DFT-r2SCAN predicts that ScRhIr2B2 (Cmmm) has a bulk modulus B of 260 GPa.